Calculated properties

HSE run on GaN (gallium nitride), boron at the gallium position, charge +1, spin 1/2, about C3v symmetry, nucleus: Ga with 4 N at 1.95 Å, 2.96 Å from the atom with the most spin (remark: the isotropic part lacks core polarization) finished: A_iso(⁶⁹Ga) = -5.49 MHz, Ga-69 dipolar hyperfine constant A_dip (A∥ = A_iso + 2A_dip) = 0.33 MHz